Computed values

PBEsol+DMFT predicts that the Sc₂CrF₈ (110) surface (No. 12) (slab thickness = 10.2 Å) has a largest lasting moment of a d shell in the paramagnet of 3.925 μB and a largest instantaneous moment of a d shell of 3.953 μB. HSE gives the Co₂AgAl₃ (110) surface (No. 123) (slab thickness = 4.0 Å) a density of states within about 0.2 eV of the Fermi level of 0.312 states/eV per atom, a spin polarisation near the Fermi level of -36.82 % and a largest spin moment on one atom of 1.639 μB.